Computed values

LuMoO$_3$ in No. 62 was studied in r2SCAN+U, where its density equals 8.80 g/cm³ and its energy above competing phases equals 15 meV/atom.
Within r2SCAN, Be$_4$HfN$_4$ in No. 87 is found to have a formation energy of -1.23 eV/atom.
A (100) slab of LiSr$_6$Mg$_{23}$ in No. 225 (alternative termination) was studied in r2SCAN, where its surface energy equals 0.70 J/m2.
Within r2SCAN, the (10-10) surface of ZrNb6 in R-3 is found to have a surface energy of 2.05 J/m2.
Within r2SCAN, In$_3$GeO$_6$ in No. 36 is found to have a formation energy of -1.67 eV/atom.
CsRb2VTe4 in Pnma was studied in r2SCAN+rVV10, where its density equals 4.38 g/cm³, its energy above competing phases equals -4 meV/atom and its cohesive energy equals 3.13 eV/atom.
Within r2SCAN+U, Ca$_3$Zn$_2$V$_3$O$_{12}$ in No. 142 is found to have a formation energy of -2.69 eV/atom.
TlNbI$_4$Br$_2$ in No. 1 was studied in r2SCAN+rVV10, where its calculated band gap equals 1.00 eV.
Within r2SCAN, the (112) surface of BaNi3P7 in Imm2 (no spin) is found to have a surface energy of 0.35 J/m2.
Within an optimally tuned hybrid (PBE-based), Sc$_2$Si$_4$O$_{11}$ in No. 15 is found to have a calculated excess of the least direct gap over the band gap, by the optimally tuned hybrid of 0.17 eV, a tuned share of exact exchange at short range of 35.2 % and a spread of the Wannier function that it's tuned on of 0.90 Å².
The (0001) surface of 2H-CrS2 in P63/mmc was studied in r2SCAN+rVV10, where its surface energy equals 0.19 J/m2.
Within r2SCAN, Cu$_2$TiSe$_3$ in No. 59 is found to have a magnetic moment of 0.00 μB/atom.
Within HSE06, YSi$_8$O in No. 166 (temperature: 300) is found to have a lattice thermal conductivity along c at 300 K by the Boltzmann equation in HSE06 of 13.48 W/(m K).
Pb$_2$Se$_7$O$_{16}$ in No. 1 was studied in PBEsol, where its formation energy equals -0.86 eV/atom.
Within r2SCAN, Sc$_4$Sb$_3$Se in No. 65 is found to have a magnetic moment of 0.00 μB/atom.
A (0001) slab of Hf$_3$B$_3$N in No. 166 was studied in r2SCAN, where its work function equals 4.70 eV.
Ni$_2$Cr$_2$Ti$_2$O$_9$ in No. 165 (temperature: 300) was studied in r2SCAN+U (remark: without scattering by spins), where its lattice thermal conductivity in its best direction at 300 K by the Boltzmann equation in r2SCAN+U equals 11.00 W/(m K), its mean lattice thermal conductivity with one isotope of each element at 300 K by the Boltzmann equation in r2SCAN+U equals 10.80 W/(m K), its lattice thermal conductivity along a at 300 K by the Boltzmann equation in r2SCAN+U equals 11.00 W/(m K), its lattice thermal conductivity along b at 300 K by the Boltzmann equation in r2SCAN+U equals 11.00 W/(m K) and its lattice thermal conductivity along c at 300 K by the Boltzmann equation in r2SCAN+U equals 10.02 W/(m K).
K12MoO6 in R-3 was studied in r2SCAN, where its shear modulus equals 3 GPa and its Young's modulus equals 8 GPa.
Within TASK, metaboric acid in No. 1 is found to have a calculated excess of the least direct gap over the band gap in TASK of 0.54 eV.
Sc$_4$O$_5$ in No. 87 (spin-orbit: if heavy) was studied in r2SCAN, where its phonon-limited resistivity at 300 K along the best direction in r2SCAN, with any correction for spin-orbit coupling equals 21.35 μΩ cm, its ratio of the highest to the lowest resistivity by direction in r2SCAN, with any correction for spin-orbit coupling equals 1.76, its phonon-limited resistivity at 77 K by Ziman's formula equals 1.43 μΩ cm, its rise of the phonon-limited resistivity with temperature at 300 K in r2SCAN, with any correction for spin-orbit coupling equals 0.460 % per K, its Drude lifetime of the electrons at 300 K in r2SCAN, with any correction for spin-orbit coupling equals 9.1 fs and its plasma energy in r2SCAN, with any correction for spin-orbit coupling equals 4.23 eV.
Within r2SCAN, Cs$_4$CdBi$_2$ in No. 166 is found to have a shear modulus of 4 GPa and a Young's modulus of 10 GPa.
Sb4O2TeSeS2 in Cm was studied in HSE06+D3, where its volume equals 22.5 Å³/atom.
Within r2SCAN, Ti$_5$Ge$_2$N$_8$ in No. 65 is found to have a density of 5.56 g/cm³, an energy above competing phases of 224 meV/atom, a cohesive energy of 5.78 eV/atom and a states at Fermi level of 0.20 per eV per atom.
stannite-type Cu$_2$HgGeS$_4$ was studied in strained cells' stresses (r2SCAN), where its longitudinal modulus, as AMSET was given it equals 115 GPa.
Mg2HfZr3N6 in P-1 was studied in r2SCAN, where its contrast of the reflectance between polarisations at 555 nm equals 11 points.
Ca2Hf2N3 in R-3m (spin-orbit: if heavy) was studied in the Boltzmann equation for a metal (on r2SCAN's electron-phonon coupling, with PBEsol's spin-orbit correction), where its phonon-limited resistivity at 300 K in r2SCAN, with any correction for spin-orbit coupling equals 18.17 μΩ cm, its phonon-limited resistivity at 300 K along the best direction equals 12.42 μΩ cm, its ratio of the highest to the lowest resistivity by direction equals 19.85, its mean free path of electrons at 300 K in r2SCAN, with any correction for spin-orbit coupling equals 12.9 nm, its Drude lifetime of the electrons at 300 K in r2SCAN, with any correction for spin-orbit coupling equals 14.1 fs and its resistivity at 300 K of a square wire 8 nm wide in r2SCAN, with any correction for spin-orbit coupling equals 24.0 μΩ cm.
Within Boltzmann equation in r2SCAN, CsTlZnSiTe$_4$ in No. 15 (temperature: 300) is found to have a mean lattice thermal conductivity in r2SCAN at 300 K of 0.23 W/(m K), a lattice thermal conductivity in its worst direction at 300 K by the Boltzmann equation in r2SCAN of 0.17 W/(m K), a ratio of the best direction's lattice thermal conductivity to the worst's at 300 K by the Boltzmann equation in r2SCAN of 1.67, a mean width of the phonons, as a share of their frequency, at 300 K by the Boltzmann equation in r2SCAN of 5.11 % and a share of the lattice thermal conductivity that is tunnelling between modes at 300 K by the Boltzmann equation in r2SCAN of 44.89 %.
In3SnO6 in Ia-3 was studied in r2SCAN, where its least plasma energy over polarisations equals 3.10 eV, its ratio of the second-greatest to the greatest of the three principal plasma energies equals 1, its share of sunlight that a flat surface absorbs equals 58 %, its transmittance of daylight through a film 10 nm thick equals 96 %, its plasmonic quality −ε1/ε2 at 633 nm equals 0.00 and its reflectance at 633 nm equals 2 %.
Si$_2$Te in No. 63 was studied in r2SCAN+D4, where its calculated band gap equals 0.00 eV.
SnP$_2$S$_6$ in No. 9 was studied in r2SCAN+rVV10, where its volume equals 24.3 Å³/atom.
BaCdTe$_2$ in No. 156 was studied in r2SCAN+rVV10, where its formation energy equals -1.16 eV/atom.
Within phonons alone in r2SCAN, at 300 K, GeAsTe3 in P21/m is found to have a mean free path of electrons at 300 K in r2SCAN of 2.7 nm.